formula & space group & method & formation energy from the elements [eV/atom] \\
\hline
PbCa$_{3}$I$_{8}$ & No. 166 & r²SCAN+rVV10 & -1.57 \\
ScCe$_{3}$K$_{4}$S$_{8}$ & No. 166 & r²SCAN+rVV10 & -2.10 \\
Ga$_{4}$RhNi$_{2}$La & No. 166 & r2SCAN & -0.57 \\
Ni$_{3}$TcCe$_{2}$Si$_{4}$ & No. 115 & r2SCAN & -0.80 \\